Crystal	Space group	Functional	max. atomic moment [Bohr magnetons]	Saturation magnetization [T]	abs(P(EF)) [%]	E(lowest non-FM order) − E(FM) [meV per magnetic atom]
CoMg	P4/mmm, no. 123	r2SCAN	2.22	0.67	27	7
Ni2In-type GeMnNi	-	r2SCAN	3.76	0.00	0.00	-17